First-principles data

Crystal & Case & Functional & Remark & Stable charge across the gap of Si0.25Ge0.75 [e] \\
\hline
normal Si-Si bond close to the SiO2/Si0.25Ge0.75(001) interface, with the Si0.25Ge0.75 relaxed & 0.4 Å into the Si0.25Ge0.75 from interface 1, at a site bonded to 1 Ge + 1 O + 2 Si & TASK & one site in one model; shallow levels aren't counted & 0.00 \\